First-principles data

polar orthorhombic Hf0.5Zr0.5O2 (space group 29) with cation-site Ba at 6.25% and compensating O vacancies on 3.12% of the O sublattice, stress-free, one quasi-random Hf15Zr15Ba2O62 cell, uniform polarization reversal with oxygen crossing the cation planes, through Pbcm; PBEsol (remark: not checked against measurements); activation barrier for ferroelectric switching 125.4 meV per formula unit; energy difference between the reversed and initial states at fixed dopant positions 0.1 meV per formula unit; ½ΔP on switching, c-axis component 60.6 μC/cm²
amorphous InGaZnO4, O atom (bonded to 1 In, 1 Ga and 1 Zn; 3.18 Å from the defect) at an O vacancy holding one H (charge +1; as H on metal; the missing O was bonded to 2 Ga and 1 Zn; nearest metals Ga at 1.9 Å, Zn at 2.4 Å, Ga at 2.9 Å, Ga at 3.0 Å and In at 3.5 Å); LAK on r2SCAN geometries (remark: such values missed their lab check; a learned potential made the glass); C_Q (e²qQ/h) of ¹⁷O 5.87 MHz
TiN(111) ending in a complete oxygen layer at the would-be nitrogen sites, with every third O atom bonded to H, isopropoxodimethylaluminium adsorbed, 0.93 nm² cell; r2SCAN+rVV10; μ_cell(after adsorption) − μ_cell(before adsorption), positive for the positive end outward -0.09 e Å; work-function shift on adsorption 0.17 eV; ZPE correction to E_ads 0.04 eV; ΔS_ads (harmonic, 250 °C, 1 bar) -187 J/(mol K)
one Ga adatom on unsupported graphene with a divacancy whose 4 edge carbons are replaced in alternation by N and O; RPBE on r2SCAN+rVV10 geometries (remark: not checked against measurements); activation energy for penetration of the sheet from the site where it lands 2.36 eV
NaTaO3 crystallized in a perovskite lattice, stress-free, space group Pnma, pseudocubic axes a ≤ b ≤ c, single domain at 0 K and fixed strain; r2SCAN+rVV10 with PBEsol's Born charges and ε∞ (remark: this method missed its lab check; the soft mode is very sensitive to the pseudopotentials); smallest eigenvalue of the static dielectric tensor 113; median eigenvalue of the static permittivity tensor ε_s 125; highest principal value of the static permittivity tensor 144
unsupported 8-cation-layer HfO2 (110) slab cleaved from the monoclinic P21/c phase, at +1.5% biaxial strain, bare; LDA on r2SCAN+rVV10 geometries (remark: not checked against measurements); surface formation energy (mean of both faces, relative to the equally strained crystal) 1.7 J m⁻²; E − E_bulk(monoclinic P21/c, unstrained) 541.9 meV per cation; energy of the corresponding bulk at the same strain with respect to unstrained monoclinic (P21/c) bulk 34.0 meV per cation; absolute difference in E_vac between the top and bottom surfaces 0.00 eV
HfZrO4 in P21, Si on O's site, an ordered alloy, on the 2a site with 2 Zr + 1 Hf + 1 O neighbours at a mean 2.21 Å; HSE06 (remark: an unsure finite-size correction; the host's gap may be too narrow); (+6/+2) transition level above the valence band 3.57 eV; (+6/+2) transition level below the conduction band 2.17 eV
gas-phase transition state [MoCl5···Si(OOH)(OSiH3)3]‡ leading to Mo(OOSi(OSiH3)3)Cl4 + HCl, doublet path; second reactant: a molecular model of a hydroperoxide; surface modeled: silica; ωB97X-D3(BJ) (remark: another of the model's groups binds in the highest saddle, which may lie too low); Mo-Cl distance (breaking bond) 2.59 Å; Mo–Cl Mayer BO (bond being broken) 0.63; H-O distance (breaking bond) 1.29 Å; H–O Mayer BO (bond being broken) 0.35; length of the developing molybdenum–oxygen bond 2.10 Å; MBO of the forming Mo–O bond 0.55
2H-MoS2 (P63/mmc) with As on 1% of the S sites (3.7×10²⁰ cm⁻³), bulk layered crystal, periodic array of neutral dopants, at the undoped r2SCAN+rVV10 lattice, no spin-orbit coupling; r2SCAN on r2SCAN+rVV10 geometries (remark: not checked against measurements); impurity potential seen by holes 0.31 eV from E_V at a crystal momentum transfer of 0.46 Å⁻¹ (rms matrix element × V_cell) 89 eV Å³
the gas-phase dissociative ionization e⁻ + (SiH2O)3 → H5O3Si3 (SMILES O1[SiH]O[SiH2]O[SiH2]1) + H⁺ + 2 e⁻, parent molecule: cyclotrisiloxane; PBE0-D3(BJ)//ωB97X-D3(BJ) (remark: not checked against measurements); 0 K thermochemical limit for the reaction 17.45 eV
RuAl(110) surface carrying 1.0 adsorbed oxygen atoms per nm², with no adsorbates beforehand, reaction 1/2 O2(g) → O(surface), 1.00 nm² cell; rev-vdW-DF2//r2SCAN+rVV10 (remark: r2SCAN+rVV10 missed its lab check; r2SCAN+rVV10's magnetism here may be an artefact); average reaction energy from zero to this coverage -3.15 eV
the MnP-type NiSi(010) / about 10 Å of melt-quenched TaN / MnP-type NiSi(010) junction, the lowest in energy of 3 small samples, listed from the bottom up, close-packed rows parallel; r2SCAN (remark: a learned potential made the glass); area-normalized net Bader charge of the bottom NiSi slab -3.6 e/nm²; net Bader charge per unit area of the TaN 4.5 e/nm²; upper-NiSi net Bader charge per unit area -0.9 e/nm²
O-vacancy defect near the interface of an amorphous HfO2 film on amorphous InGa3Zn2O8, 0.7 Å into the amorphous InGa3Zn2O8 from interface 1; TASK (remark: one site in one model; one charge is only metastable; the glass itself may hold the carrier; a nearby site is lower; a lower state of another sort isn't counted; includes a wider rearrangement of the stack; a lower structure may be missing; the same calculation in HSE06 missed its lab check); (+2/+1) charge transition level above the VBM of amorphous InGa3Zn2O8 3.13 eV
SiH4 adsorbed on bare rutile SnO2(110), coverage 0.78 per nm², reacted: split into SiH3 (on O) and H (on O), 1 Si-H bond opened; RPBE-D3//r2SCAN+rVV10 (remark: not checked against measurements; electrons probably enter the slab's conduction band, so it's sensitive to the cell and method; depends on the slab's thickness; other products may be lower); reactive adsorption energy relative to the gas-phase molecule (negative = exothermic) -2.91 eV
GaN(0001) slab with its topmost Ga atoms present as 75% Ga–NH2 and 25% Ga–NH3, band of the N-H stretch of hydrogen-bonded NH3 bonded to Ga (the 3rd highest in wavenumber of 3 such; 3 modes per cell), 1.0 nm² cell; PBEsol (remark: the slab has an unscreened polarization field); harmonic vibrational frequency (intensity-weighted average) 2834 cm^-1
the reaction Co(acac)3* → Co(acac)2* + acac* on Si-terminated CoSi2(111), acac: acetylacetonate; optB88-vdW//rev-vdW-DF2 (remark: the same calculation in rev-vdW-DF2 missed its lab check; DFT didn't follow the whole path); activation energy from the adsorbed reactant 0.58 eV; transition-state level on the energy profile, with the gas-phase reactant as zero -0.50 eV
gaseous Ir(N(CH3)2)F5; ωB97M-V//ωB97X-D3(BJ) (remark: spin-contaminated); ground-state multiplicity 2
gas-phase reaction Cr(dmamp)3 → Cr(dmamp)2 + dmamp, dmamp: 1-dimethylamino-2-methyl-2-propoxo; PBE0-D3(BJ) (remark: not checked against measurements); BDE at 298 K 261.0 kJ/mol; reaction entropy ΔS_r (298 K, 1 bar) 261 J/(mol K)
rutile germania in P42/mnm, Br-on-O substitution (Br_O); HSE06; nearest-neighbour Br–Ge distance, charge state +1 2.24 Å; Δr(Br) from the lattice site, q = +1 0.27 Å
(0001)-oriented β-Si3N4 with 6.0 NH2 and 6.0 NH surface species per nm², band of the bend of NH bonded to two Si (the 4th highest in wavenumber of 4 such; one mode per cell) at the reacting site after the step N-HfCl3* + NH3 → N-HfCl2(NH2)* + HCl (earlier: HfCl4 binds at N-H and loses Cl as HCl), 1.5 nm² cell; rev-vdW-DF2 (remark: not checked against measurements; the product may have lower forms; less sure, as it couples to atoms that were held); IR intensity per cell with the field normal to the surface 4.8 km/mol
Sc-doped m-ZrO2 (P21/c), 6.25 cat% Sc, with 1.56% compensating O vacancies, clamped to the polar phase's (111) plane at +3% biaxial strain, in its own lowest orientation, one quasi-random Zr30Sc2O63 cell; PBEsol (remark: not checked against measurements); minimum pseudocubic lattice parameter 4.989 Å; intermediate pseudocubic lattice parameter 5.148 Å; largest pseudocubic lattice parameter 5.350 Å
outward diffusion of N at the Si-terminated NiSi2(111) surface, 2.0 N atoms/nm², from its most stable site up to 2.58 Å deep to that on the surface; r2SCAN+rVV10 on rescaled rev-vdW-DF2 geometries (remark: not checked against measurements; a whole plane shifted sideways, so it may depend on the slab's size); overall activation energy (no ZPE) 0.92 eV
bare W(110), reaction [C5H4N]* + Hf(OtBu)4 → OtBu* + [C5H4N]Hf(OtBu)3* (Hf(OtBu)4 = tetrakis(tert-butoxo)hafnium) at a full inhibitor layer of pyridine (bound by pyridine → C5H4N* + ½ H2; 4.7 per nm²), less one molecule per cell,, 1.48 nm² cell; optB88-vdW//r2SCAN+rVV10 (remark: not checked against measurements; from a constrained structure, not a true saddle); ΔE‡ relative to the separated reactants 2.88 eV; surface reaction barrier starting from the adsorbed state 4.24 eV
otherwise H-saturated Si(110) surface, band of the Si-H stretch of SiH bonded to three Si (2 modes per cell) at the reacting site before the step SiH2Cl2(g) → SiH2Cl* + Cl* (at two bonded surface atoms (bare Si and bare Si)), 1.3 nm² cell; rev-vdW-DF2; average interatomic distance in the bonds that stretch 1.507 Å
tetragonal (P42/nmc) phase of HfO2 with cation-site La on 6.25% of cation sites and anion-site F on 3.12% of anion sites, stress-free, one quasi-random Hf30La2O62F2 cell; PBEsol (remark: not checked against measurements; the tetragonal cell has distorted in this method); minimum pseudocubic lattice parameter 5.097 Å; intermediate pseudocubic lattice parameter 5.107 Å; largest pseudocubic lattice parameter 5.244 Å
amorphous In-Ga-Zn oxide (In:Ga:Zn = 3:1:1), 14 Ga atoms, defect-free, quenched sample 3; LAK on r2SCAN geometries (remark: such values missed their lab check; a learned potential made the glass); mean absolute ⁷¹Ga quadrupolar coupling constant C_Q over all sites 16.8 MHz; ⁷¹Ga QCC C_Q (mean magnitude over the 12 atoms with oxygen coordination number 4) 17.3 MHz
amorphous indium gallium zinc oxide with an atomic ratio of In:Ga:Zn = 1:3:6, Ga atom (neighbours O at 1.78, 1.85, 1.89 and 1.89 Å; nearest metal Zn at 3.06 Å; 3.43 Å from the defect) at an O vacancy holding one H (charge 0; as H on metal; the missing O was bonded to 2 Ga and 2 Zn; nearest metals Zn at 1.8 Å, Zn at 2.2 Å, Ga at 2.7 Å, Ga at 3.1 Å and Ga at 3.4 Å); r2SCAN (remark: a learned potential made the glass; this form is never the stable one in HSE06); N_s↑ − N_s↓ in the atom's PAW sphere 0.003 electrons; on-site p spin magnetisation within the PAW radius 0.002 electrons; on-site d spin population (PAW sphere) 0.001 electrons
amorphous In-Zn oxide (In:Zn = 1:2), In atom (bonded to 6 O; 3.48 Å from the defect) at an O vacancy (charge +2; the missing O was bonded to 4 In; nearest metals In at 2.4 Å, In at 2.4 Å, In at 2.5 Å, In at 2.7 Å and Zn at 3.0 Å); HSE06 on r2SCAN geometries (remark: such values missed their lab check, which had only other elements; a learned potential made the glass; the structure isn't a minimum in HSE06); nuclear quadrupole interaction constant C_Q(¹¹⁵In) 249 MHz
gas-phase reaction [PbH2]2 → 2 PbH2; ωB97M(2)//PBE0-D3(BJ) (remark: not checked against measurements); Δ_dissH(298 K) 137.1 kJ/mol
gaseous (CF3)2CHOH, name: hexafluoroisopropanol; CCSD(T)//ωB97X-D3(BJ); IE_v 12.39 eV; ionization energy (adiabatic) 11.58 eV
clean Mo(110) surface, reaction [S]* + Mo(CO)6 → [S]Mo(CO)5* + CO at a full inhibitor layer of benzenethiol (bound by PhSH → C6H5* + S* + ½ H2; 2.0 per nm²), 1.54 nm² cell; optB88-vdW//r2SCAN+rVV10 (remark: not checked against measurements); reaction energy with the products still adsorbed, referenced to the separated reactants -1.25 eV; ΔE, separated reactants → separated products 0.04 eV
dissociative electron attachment to gas-phase HfOCl2 yielding HfOCl⁻ + Cl; CCSD(T)//ωB97X-D3(BJ) (remark: not checked against measurements); 0 K thermochemical limit for the reaction 2.82 eV